Simulation summary

1. MgZn2In2Se6 (No. 1): HSE (remark: doubtful: it includes the strain energy of another functional's geometry) ΔH_mix relative to Zn3In2Se6 (R3) and Mg3In2Se6 (R3) 1.513 meV atom⁻¹